With PBEsol, we obtain for hexagonal CsLuO₂ (#194) (temperature: 300) an average κL at 300 K without isotope scattering (PBEsol, phonon BTE) of 7.17 W/m-K, a PBEsol average phonon linewidth normalized by frequency at 300 K of 2.9 % and a MFP above which phonons contribute half of κL at 300 K from the Boltzmann transport equation with PBEsol of 21.8 nm.